Simulation summary

| formula | system | theory | remark | mean energy of the second-lowest minority-spin V d level in the conduction band above the valence band edge [eV] | E_bottom of the second-lowest minority-spin V d level in the CB measured from the VBM [eV] | highest energy of the second-lowest minority-spin vanadium d level in the conduction band above the valence-band top [eV] | occupancy of the second-lowest spin-minority V d band inside the conduction band [%] | V share of the second-lowest minority-spin V d level in the conduction band [%] |
|---|---|---|---|---|---|---|---|---|
| V-substituted Si3Ge (P-4m2, 6.25% of Ge atoms replaced, dopant density 7.5×10²⁰ cm⁻³) | ordered alloy, neutral dopants in a periodic supercell, undoped r2SCAN lattice parameters, without SOC | HSE06 on r2SCAN geometries | not checked against measurements | 1.98 | 1.62 | 2.21 | 0.0 | 43 |